First-principles data

When AgPdMoCl6 (P2_12_12) is calculated with r2SCAN+U+rVV10, the calculated least direct gap is 0.78 eV.
We ran DFT-r2SCAN on lithium manganese(III) oxide (LiMnO2) (I4_1/a) and found that its net moment is 0.00 μB/atom.
We ran r2SCAN+rVV10 on Rb4Cu2Fe4O9 (P-1) and found that its energy of formation is -1.55 eV/atom.
When V2SiO4 (Pnma) is calculated with r2SCAN+U, the density is 4.16 g/cm³ and the energy above competing phases is 26 meV/atom.
When Ti2CSe (P6_3/mmc) is calculated with DFT-r2SCAN, the net moment is 0.00 μB/atom.
When CsAgCl2 (P3_121) is calculated with r2SCAN+rVV10, the energy of formation is -1.46 eV/atom.
When Sc5OsSn3 (P6_3/mcm) is calculated with DFT-r2SCAN, the energy of formation is -0.65 eV/atom.
We ran r2SCAN linear response on CsAgFe2Te4 (P2) and found that its magnon bandwidth by linear response is 183 meV, its Curie-Weiss temperature by linear response is -1575 K and its magnon speed by linear response is 77.2 km/s.
When ordered Rb0.5Na0.5BeF3 (P2_1) is calculated with PBEsol, at 300 K with vibrations, the volume at 300 K with vibrations by PBEsol is 15.64 Å³ per atom.
When MnVF5 (C2/m) is calculated with r2SCAN+U, the net moment is 0.00 μB/atom.
We ran DFT-HSE06 on SnBrF (P4/nmm) and found that its calculated band gap is 2.66 eV.
When huntite-type yttrium iron borate (R32) is calculated with r2SCAN+U, the volume is 10.0 Å³/atom.
We ran DFT-r2SCAN on potassium metaarsenate (KAsO3) (Pbcn) and found that its density is 3.36 g/cm³, its energy above competing phases is -24 meV/atom and its cohesive energy is 4.12 eV/atom.
When IrTeBr (Pmmn) is calculated with r2SCAN+D4, the density is 8.63 g/cm³ and the states at Fermi level is 0.051 per eV per atom.
When FeAlRh2O6 (P-6m2) is calculated with r2SCAN+U, the volume is 10.3 Å³/atom.
When LiCoMoCl6 (P312) is calculated with r2SCAN+rVV10, the calculated band gap is 0.83 eV.